Calculated properties

BaSrZr2O6 (P4/mmm), +3% biaxial strain in the (001) plane
functional: TPSS
volume: 15.4 Å³/atom

VCrB7C (Pm)
functional: MACE-MPA-0 (machine-learned potential)
volume: 7.5 Å³/atom

rock-salt SrSe, -2.4% uniaxial strain along [001]
functional: GW (G0W0@PBE)
theoretical minimum direct energy gap: 4.026 eV
lab value: unstrained SrSe (NaCl structure, Fm-3m): smallest direct gap 4.47 eV (2 K, at X)

AuInSe2 (P3m1)
functional: PET-MAD-S 1.6 (machine-learned potential)
enthalpy of formation: -0.33 eV/atom

Cd6S3SeTe2 (P3m1)
functional: PET-OMat-S (machine-learned potential)
Voigt–Reuss–Hill shear modulus: 15.26 GPa
E_Hill: 40.97 GPa
elastic stiffness coefficient c11: 63.98 GPa
elastic stiffness coefficient c12: 34.33 GPa
elastic stiffness coefficient c13: 29.58 GPa
elastic stiffness coefficient c33: 74.86 GPa

fluorite-type CoSi2 (Fm-3m)
functional: DFT (LDA)
bulk modulus: 198 GPa
lab value: CoSi2 (Fm-3m): bulk modulus 158 GPa (298 K, 660 Å film on Si(100), from fitted C11 and C12, Brillouin scattering)

rhombohedral LaCrO3, +0.75% uniaxial strain along [0001]
functional: DFT-PBEsol
max. atomic spin moment m_s: 2.531 μ_B
E_strain: 0.403 meV/atom
σ_uniaxial (tensile > 0): 1.689 GPa
lab value: unstrained LaCrO3 (perovskite, Pnma): ordered moment 2.8 μB (for Cr)

SnSi2C3 (P3m1)
functional: PET-OMat-S (machine-learned potential)
remark: without LO-TO splitting
highest-frequency Γ mode without LO–TO splitting: 835 1/cm